First-principles data

| formula | space group | method | result |
|---|---|---|---|
| C$_{9}$H$_{18}$Cl$_{2}$N$_{6}$OS | #2 | r2SCAN+rVV10 shifted to the HSE06 gap | Abbe number V$_{d}$ 12 |
| LaFeGa2 | Cmmm | r2SCAN+SOC | magnetic anisotropy constant K 0.18 MJ/m³; E$_{MAE}$ 0.094 meV per magnetic atom |
| film of LaYO$_{3}$ (001) on BiSe$_{2}$ (100) | - | r2SCAN+rVV10 with HSE06 band edges | valence-band edge of LaYO$_{3}$ above that of BiSe$_{2}$ -2.01 eV; conduction-band edge of LaYO$_{3}$ above that of BiSe$_{2}$ 3.58 eV |
| SrAuSb | #194 | r2SCAN+rVV10 | unsigned quadrupole coupling constant (QCC) of Au 527 MHz; maximum gold nuclear quadrupole resonance (NQR) frequency 263 MHz; unsigned quadrupole coupling constant (QCC) of Sb 297 MHz; maximum antimony nuclear quadrupole resonance (NQR) frequency 89.0 MHz |